With r2SCAN+rVV10, we obtain for C8H4CuN4NiS4 (P4_2/mmc, No. 131) an interband ε2 at 3 eV of 2.2 and an interband ε2 at 5 eV of 2.0.